Simulation summary

Within r2SCAN meta-GGA, Li$_{2}$PbSiSe$_{4}$ [Cm] is found to have a formation energy of -0.93 eV per atom.